Within PBEsol, ordered Ni5Al0.5In2.5 (Immm) is found to have an average DOS within approximately ±0.4 eV of the Fermi level of 0.592 states/eV per atom and a mixing energy relative to Ni5Al3 and Ni5In3 in the Cmmm structure of 8.829 meV/atom.
Within HSE06, the point defect Pb(As) (site 4 of 4) in Hf2Zr2Ni3As8 (P-4m2) (12.5% Pb) is found to have an average DOS within approximately ±0.4 eV of the Fermi level of 0.349 states/eV per atom.
Within r²SCAN, vanadium replacing hafnium in Hf2Zr3TiN6 (C2/m) (1 in 6) is found to have an average DOS within approximately ±0.4 eV of the Fermi level of 0.350 states/eV per atom, a spin polarization near the Fermi level of -3.79 % and a max. atomic spin moment ms of 1.800 Bohr magnetons.
Within HSEsol, the point defect Sn(In) in SrNi4In2 (I4/mcm) (1 in 8) is found to have an average DOS within approximately ±0.4 eV of the Fermi level of 0.538 states/eV per atom.